Relaxed structures from a DFT study of cyclo[CH(SiCl)CHCHCHCH] adsorbed on Sc/Si-terminated ScSi(010) (axes c < a < b)

They can include metastable forms and reference structures, such as a clean host or a free molecule. Learned potentials proposed many of the starting structures, and made any amorphous part.

A slab (C5ClH5Sc32Si33), relaxed in rev-vdW-DF2 with the first 32 atoms held:
76
Lattice="10.8048 0 0 -0.896 10.7675 0 0 0 25" pbc="T T F"
Sc 0.619 0.673 6
Sc 6.022 0.673 6
Sc 3.096 3.365 6
Sc 8.499 3.365 6
Sc 0.171 6.057 6
Sc 5.574 6.057 6
Sc 2.648 8.749 6
Sc 8.051 8.749 6
Si 3.321 0.673 6.562
Si 8.723 0.673 6.562
Si 0.395 3.365 6.562
Si 5.798 3.365 6.562
Si 2.873 6.057 6.562
Si 8.275 6.057 6.562
Si -0.053 8.749 6.562
Si 5.35 8.749 6.562
Si 4.559 2.019 8.182
Si 9.961 2.019 8.182
Si 1.634 4.711 8.182
Si 7.036 4.711 8.182
Si 4.111 7.403 8.182
Si 9.514 7.403 8.182
Si 1.186 10.095 8.182
Si 6.588 10.095 8.182
Sc 1.858 2.019 8.744
Sc 7.26 2.019 8.744
Sc 4.335 4.711 8.744
Sc 9.738 4.711 8.744
Sc 1.41 7.403 8.744
Sc 6.812 7.403 8.744
Sc 3.887 10.095 8.744
Sc 9.289 10.095 8.744
Sc 9.968 2.013 10.925
Sc 1.653 4.72 10.939
Sc 7.035 4.71 10.932
Sc 4.123 7.401 10.941
Sc 9.515 7.422 10.935
Sc 1.181 10.113 10.94
Sc 6.582 10.068 10.945
Sc 4.538 2.021 10.954
Si 1.844 2.039 11.523
Si 7.236 1.982 11.462
Si 4.34 4.709 11.522
Si 9.771 4.743 11.465
Si 1.415 7.414 11.478
Si 6.826 7.391 11.512
Si 3.886 10.099 11.496
Si 9.28 10.099 11.519
Si 8.526 3.343 12.937
Si 0.189 6.083 13.114
Si 0.617 0.69 13.156
Si 6 0.664 13.168
Si 3.073 3.377 13.194
Si 5.586 6.063 13.161
Si 8.059 8.719 13.178
Si 2.649 8.756 13.153
Sc 3.319 0.676 13.589
Sc 8.701 0.693 13.647
Sc 5.836 3.373 13.647
Sc 8.299 5.978 13.645
Sc 2.873 6.076 13.584
Sc -0.041 8.751 13.58
Sc 5.348 8.752 13.582
Sc 0.314 3.408 13.716
Si 7.913 2.883 15.265
H 7.989 0.169 15.691
Cl 9.851 4.021 15.974
H 10.68 0.451 16.139
C 8.491 1.031 16.199
C 9.849 0.854 16.713
C 7.728 1.606 17.338
H 6.646 1.718 17.359
C 9.908 1.366 17.989
C 8.609 1.826 18.379
H 0.001 1.437 18.602
H 8.357 2.277 19.337
